First-principles data

1. SnAg<sub>2</sub>Ba<sub>2</sub>, (010)-oriented film, about 13 Å thick (on the ordered crystal's own axes), with Au for the outermost Ag: HSE work function Φ 2.79 eV
2. Pt4PdZn5 (space group P4/mmm), (110) surface, 4.0 Å film: r2SCAN+SOC work function Φ 4.81 eV
3. AgCu3, (110) film, about 8 Å thick ({100} on the underlying cubic axes), with Rh for the outermost Ag: SOGGA work function Φ 4.74 eV
4. (1 1 0)-oriented Ir<sub>5</sub>Mo<sub>4</sub>Mg surface (space group No. 123), 5.9 Å film: HSE03 work function Φ 4.65 eV
5. (1 0 0)-oriented Zn<sub>2</sub>Ag<sub>2</sub>Ba surface (space group No. 139), 9.4 Å film: r2SCAN+SOC work function Φ 3.22 eV
6. (10-11)-oriented Ir<sub>2</sub>Sc<sub>4</sub>Si surface (space group No. 166), 15.4 Å film: HSE work function Φ 2.95 eV
7. NiAlP (space group F-43m), (110) surface, 11.5 Å film: LDA work function Φ 4.56 eV
8. AlCo<sub>3</sub>Sc<sub>2</sub>, (10-10)-oriented film, about 9 Å thick (on the ordered crystal's own axes), with Fe for the outermost Co: HSE12s (remark: doubtful) work function Φ 3.62 eV
9. MgNiP (space group P4/nmm), (100) surface, 9.4 Å film: r²SCAN work function Φ 4.18 eV
10. (11-20)-oriented Sn<sub>6</sub>CuAu<sub>2</sub>Ni<sub>3</sub> surface (space group No. 162), 3.5 Å film: HSE (remark: doubtful) work function Φ 4.59 eV
11. (0 0 1)-oriented Cu<sub>8</sub>Co surface (space group No. 139), 3.6 Å film: HSE (remark: doubtful: the k-mesh, or the interpolation on it, may be too coarse) work function Φ 4.46 eV
12. TiV3 (space group Cmcm), (001) surface, 6.3 Å film: r²SCAN work function Φ 4.72 eV
13. (0 1 0)-oriented CuP<sub>4</sub> surface (space group No. 14), 7.3 Å film: GGA-PBEsol work function Φ 5.09 eV
14. HfNbMnCo (space group F-43m), (110) surface, 8.7 Å film: GGA-PBEsol work function Φ 4.35 eV
15. SiTe (space group No. 166), free-standing 2D crystal, 2 layers: r2SCAN-L work function Φ 3.82 eV
16. (11-20)-oriented Ni<sub>2</sub>Co<sub>3</sub>Ru<sub>2</sub> surface (space group No. 160), 3.8 Å film: GGA-PBEsol work function Φ 4.51 eV
17. LaBi3, (100) film, about 9 Å thick ({110} on the underlying tetragonal axes): HSE work function Φ 3.63 eV
18. (1 0 0)-oriented Zn<sub>4</sub>LaMg<sub>2</sub> surface (space group No. 139), 6.9 Å film: optB88-vdW work function Φ 3.34 eV
19. Sr2PdAl (space group R3m), (11-20) surface, 17.4 Å film: SG4 work function Φ 2.82 eV
20. Sc4AsSe4 (space group I4/m), (110) surface, 12.0 Å film: r²SCAN work function Φ 3.75 eV
21. (1 0 0)-oriented Ga<sub>2</sub>Pd<sub>7</sub>Sc surface (space group No. 139), 8.0 Å film: r²SCAN work function Φ 4.45 eV
22. (11-20)-oriented CuAg<sub>5</sub> surface (space group No. 164), 8.5 Å film: HSE (remark: doubtful) work function Φ 4.09 eV
23. YPdBC (space group P4/nmm), (100) surface, 9.3 Å film: r²SCAN work function Φ 3.60 eV
24. (10-10)-oriented PdCrP surface (space group No. 189), 5.5 Å film: rev-vdW-DF2+SOC work function Φ 4.50 eV